Computed values

[HSE06 on r2SCAN geometries] amorphous InGaZnO4 of low density (5.24 g/cm³), O atom (bonded to 2 In, 1 Ga and 1 Zn at 1.91 to 2.35 Å), defect-free, quenched sample 2 (remark: such values missed their lab check; a learned potential made the glass): ¹⁷O QCC (C_Q) = 3.82 MHz
[HSE06 on r2SCAN geometries] amorphous In-Ga-Zn-O (In:Ga:Zn = 2:1:1), O atom (bonded to 2 In and 2 Zn at 1.99 to 2.18 Å), quenched sample no. 5, free of defects (remark: such values missed their lab check; a learned potential made the glass): ¹⁷O QCC (C_Q) = -1.72 MHz
[HSE06 on r2SCAN geometries] amorphous In-Ga-Zn oxide (In:Ga:Zn = 2:2:1), O atom (bonded to 2 In, 1 Ga and 1 Zn at 1.88 to 2.36 Å), defect-free, quenched sample 2 (remark: such values missed their lab check; a learned potential made the glass): ¹⁷O QCC (C_Q) = -2.65 MHz